Within r²SCAN+rVV10, AuSO4 (Pbca) is found to have a shear modulus of 12 GPa and a Young's modulus E of 31 GPa.
Within PBEsol, triclinic Zr7Ta8ReC16 (P-1) is found to have a shear modulus of 205 GPa and a Young's modulus E of 498 GPa.
Within r²SCAN, bcc Cr is found to have a shear modulus of 122 GPa and a Young's modulus E of 266 GPa. Experiment gives it a shear modulus of 115.4 GPa and a Young's modulus of 279 GPa (300 K, bulk).
Within r²SCAN, tetragonal PrIn2Bi (P4/mmm) is found to have a shear modulus of 21 GPa and a Young's modulus E of 56 GPa.